Calculated properties

Calculations on Y4Au5Sb3 (Amm2) with PBE yield a cell volume per atom of 25.6 Å^3/atom. Calculations on tetragonal LiB (P-42m, tetragonal) with r²SCAN yield a cell volume per atom of 9.6 Å^3/atom.